Q: What does RPBE//rev-vdW-DF2 give for the decomposition COOH* → CO* + OH* on θ-CuAl2(101) with Al/Cu termination (remark: the saddle is mainly another motion than the bond's breaking)?
A: The activation energy (Ea) relative to the adsorbed reactant state is 0.60 eV.

Task: estimate the G0W0@ωB97X-D3(BJ)//ωB97X-D3(BJ) result for gaseous BCl3(PH3) (name: trichloro(phosphine)boron).
Answer: negative of the energy of occupied level 1 relative to vacuum, counted from the highest, degenerate levels grouped 10.7 eV, negative of the energy of occupied level 2 relative to vacuum, counted from the highest, degenerate levels grouped 11.2 eV, negative of the energy of occupied level 3 relative to vacuum, counted from the highest, degenerate levels grouped 11.8 eV, negative of the energy of occupied level 4 relative to vacuum, counted from the highest, degenerate levels grouped 14.1 eV, negative of the energy of occupied level 5 relative to vacuum, counted from the highest, degenerate levels grouped 14.5 eV and negative of the energy of occupied level 6 relative to vacuum, counted from the highest, degenerate levels grouped 16.2 eV

Task: estimate the r²SCAN on HSE06 geometries result for F on O's site next to Mg on Zr's site in monoclinic ZrO2 [P21/c] (charge 0, spin 1/2, on the O site with 3 Zr at a mean 2.09 Å, about C1 symmetry, nucleus: O with 3 Zr at 2.05 to 2.21 Å, 2.66 Å from the atom with the most spin) (remark: this charge is never the stable one; in a test radical the isotropic part was over 25% off the all-electron value).
Answer: ¹⁷O Fermi contact term -16.8 MHz and ¹⁷O dipolar hyperfine coupling T (A∥ = a_iso + 2T) -13.2 MHz

Task: estimate the rev-vdW-DF2 result for the band of the C-H stretch of CH3 bonded to N (the lower in wavenumber of 2 such; 2 modes per cell) at the reacting site after the step SiMe3* → SiMe2* + Me* (earlier: SiMe3(NMe2) dissociates at its bond to NMe2) on pristine Ir(111) (1.0 nm² supercell) (remark: the product may have lower forms).
Answer: d_avg of the bonds involved in the stretching mode 1.113 Å